At the r2SCAN meta-GGA level, the Nb-Mo-Ir-Pt compound NbMoIrPt (space group Pmmm, no. 47) shows a formation energy from the elements of -0.53 eV per atom.

At the r2SCAN+rVV10 level, yttrium gallium telluride (Y₂GaTe) (space group Cmcm, no. 63) shows a formation energy from the elements of -1.21 eV per atom.

According to r2SCAN meta-GGA, the W-Pd-Zn compound WPd₉Zn₂ (space group P4/mmm, no. 123) has a formation energy from the elements of -0.26 eV per atom.

According to r2SCAN meta-GGA, H₂SeTeY₂ (space group P3̄m1, no. 164) has a formation energy from the elements of -1.46 eV per atom.

According to r2SCAN meta-GGA, CuAl2-type FeZr₂ has a formation energy from the elements of 0.01 eV per atom.

According to r2SCAN+U+rVV10, francium manganese bromide (Fr₃MnBr₅) (space group I4/mcm, no. 140) has a formation energy from the elements of -1.77 eV per atom.

At the r2SCAN meta-GGA level, AcCrOTe₂ (space group C2/m, no. 12) shows a formation energy from the elements of -1.85 eV per atom.

According to r2SCAN meta-GGA, zirconium copper boride (Zr₂CuB₂) (space group Cmmm, no. 65) has a formation energy from the elements of -0.65 eV per atom.

At the r2SCAN meta-GGA level, strontium palladium indium nitride (Sr₈Pd₃In₄N₅) (space group Immm, no. 71) shows a formation energy from the elements of -0.63 eV per atom.

At the r2SCAN+rVV10 level, C19H15OP (space group P-1) shows a formation energy from the elements of -0.01 eV per atom.

At the r2SCAN meta-GGA level, calcium tin oxide (Ca₇Sn₃O₂) (space group Cmmm, no. 65) shows a formation energy from the elements of -1.54 eV per atom.

At the r2SCAN meta-GGA level, Ga₂Li₂SSe₃ (space group C2, no. 5) shows a formation energy from the elements of -1.09 eV per atom.

At the r2SCAN meta-GGA level, Ca5Rh2Ag (space group I4/mcm) shows a formation energy from the elements of -0.35 eV per atom.

According to r2SCAN meta-GGA, BaPt2Ge (space group Pnma) has a formation energy from the elements of -0.85 eV per atom.

According to r2SCAN meta-GGA, the Hf-Ru-Ir compound Hf₄Ru₃Ir (space group I4/mmm, no. 139) has a formation energy from the elements of -0.88 eV per atom.

According to r2SCAN+rVV10, gallium uranium iodide (GaUI₄) (space group C2/m, no. 12) has a formation energy from the elements of -0.88 eV per atom.

At the r2SCAN meta-GGA level, strontium ruthenium osmium oxide (SrRuOsO₆) (space group P312, no. 149) shows a formation energy from the elements of -1.68 eV per atom.

At the r2SCAN+rVV10 level, AsISr₂ (space group R3̄m, no. 166) shows a formation energy from the elements of -1.71 eV per atom.

At the r2SCAN meta-GGA level, Ba2Cu2RhO6 (space group R-3m) shows a formation energy from the elements of -1.58 eV per atom.

At the r2SCAN meta-GGA level, hafnium niobium phosphide (HfNb₂P) (space group Cmcm, no. 63) shows a formation energy from the elements of -0.85 eV per atom.

According to r2SCAN meta-GGA, the Y-Mg compound Y₃Mg₁₁ (space group Immm, no. 71) has a formation energy from the elements of -0.03 eV per atom.

At the r2SCAN meta-GGA level, the La-Ni-Ir-Ga compound LaNiIrGa₂ (space group P4/nmm, no. 129) shows a formation energy from the elements of -0.70 eV per atom.

According to r2SCAN meta-GGA, IInO₆Sr (space group P3̄1c, no. 163) has a formation energy from the elements of -1.53 eV per atom.

According to r2SCAN meta-GGA, the Ag-Zn-Al compound Ag₆Zn₂Al₃ (space group R3̄m, no. 166) has a formation energy from the elements of -0.01 eV per atom.

At the r2SCAN meta-GGA level, Mg5Pd2Pt (space group Pbam) shows a formation energy from the elements of -0.62 eV per atom.

At the r2SCAN meta-GGA level, the Au-Ga-Al compound Au₆Ga₂Al (space group C2/m, no. 12) shows a formation energy from the elements of -0.15 eV per atom.

According to r2SCAN meta-GGA, CoPdZn2 (space group P4/mmm) has a formation energy from the elements of -0.25 eV per atom.

At the r2SCAN meta-GGA level, barium copper aluminum sulfide (BaCu₂AlS₄) (space group I222, no. 23) shows a formation energy from the elements of -1.12 eV per atom.

According to r2SCAN+rVV10, Cl₃SZr (space group P2/c, no. 13) has a formation energy from the elements of -1.85 eV per atom.

At the r2SCAN meta-GGA level, the Sr-Ca-Pt-Zn compound SrCaPt₂Zn (space group Imm2, no. 44) shows a formation energy from the elements of -0.88 eV per atom.

According to r2SCAN+U, NaLi3Fe2Ti2(PO4)6 (space group R3) has a formation energy from the elements of -2.59 eV per atom.

According to r2SCAN meta-GGA, Mn2Co3Ge (space group Cmmm) has a formation energy from the elements of -0.18 eV per atom.